Computed values

Within PBEsol+D3, ZnAlAsSe in R3m, rhombohedral (biaxially strained by -1.5% in the (0001) plane, cell otherwise fixed) is found to have an E_strain of 5.699 meV/atom and an average in-plane normal stress (+ tensile, − compressive) of -2.831 GPa. Within PET-OMat-S (machine-learned potential), Hf₂CSi in Pmn2₁, orthorhombic is found to have an average volume per atom of 16 Å^3/atom.